| formula | method | shortest O-Rh distance (adsorbate O, surface Rh) [Å] | shortest C-Rh distance (adsorbate C, surface Rh) [Å] | r_max(O–C), adsorbate-internal bonds [Å] | longest C–C bond in the adsorbed species [Å] | r_max(C–F), adsorbate-internal bonds [Å] |
|---|---|---|---|---|---|---|
| CF3C(O)2CC(CF3)O_ads on rhodium (211) | rev-vdW-DF2 | 2.02 | 2.05 | 1.42 | 1.58 | 1.38 |